DD-PBE0 on HSE06 geometries gives the complex formed by a vacant O site and a F-for-O substitution in alpha-quartz SiO2 (0 charge state, S = 1/2, symmetry close to C1) a spin population summed over all F atoms of 0.01 electrons, a spin population summed over all O atoms of 0.26 electrons and a spin population summed over all Si atoms of 0.73 electrons.